Computed values

perovskite YScO3, +1.5% uniaxial deformation along [100] by r²SCAN => volume 12 Å³ per atom